Computed values

[r²SCAN+rVV10 shifted to the HSE06 gap] C2H8NCl (P2_1/m, no. 11): refractive index at 589 nm (at 41° from c) = 1.59, refractive index at 589 nm (at 43° from a) = 1.63, refractive index at 589 nm (along b) = 1.64